Within DFT (LDA), the NbOI2-type NbOBr2 monolayer (relaxed from an initially polar configuration at a biaxial strain of +4%) (remark: the same calculation in r2SCAN+rVV10 missed its lab check) is found to have a polar displacement of the metals along the metal-oxygen chain axis of 0.186 Å.
Within DFT (r2SCAN), the NbOI2 monolayer (NbOI2 structure type) (relaxed from an initially polar configuration at a biaxial strain of -4%) (remark: the same calculation in r2SCAN+rVV10 missed its lab check; it has no polar well) is found to have a polar displacement of the metals along the metal-oxygen chain axis of 0.000 Å.
an NbOI2-type monolayer of NbOCl2 (at +2% strain along the metal-oxygen chain axis with the other axis held, relaxed from a polar start) was studied in DFT (LDA) (remark: the same calculation in r2SCAN+rVV10 missed its lab check), where its polar displacement of the metals along the metal-oxygen chain axis equals 0.139 Å.